Computed values

the Bi$_3$In$_5$O(112) surface (I4/mcm) was studied in r2SCAN+rVV10, where its work function equals 4.2 eV.

Within r2SCAN+rVV10, CsIr$_2$P$_2$ (I4/mmm) is found to have a volume of 22 Å³/atom.

Within r²SCAN, Ba$_{10}$Cu$_3$La$_2$N$_6$O$_6$ (Immm) is found to have an energy of formation of -1.6 eV/atom.

In5O5(OH)Cl4 (P21/m) was studied in r2SCAN+rVV10, where its energy of formation equals -1.7 eV/atom.

CrMn$_7$O$_{40}$Si$_{16}$ (P1) was studied in r2SCAN+U, where its density equals 4.08 g/cm³ and its energy above competing phases equals 86 meV/atom.

Within r²SCAN, Ni$_{24}$OsSi$_7$ (Pm-3m) is found to have a net moment of 0.0 μB/atom.

Within r2SCAN+rVV10, the In$_8$MoSb$_{15}$Sn$_3$TeZn$_4$(11-2) surface (Pm) is found to have a surface energy of 0.6 J/m2.

Within r²SCAN, ordered Hg$_{0.25}$Cd$_{0.75}$Ge$_{0.5}$Si$_{0.5}$P$_2$ (P-4) is found to have an energy of formation of -0.2 eV/atom.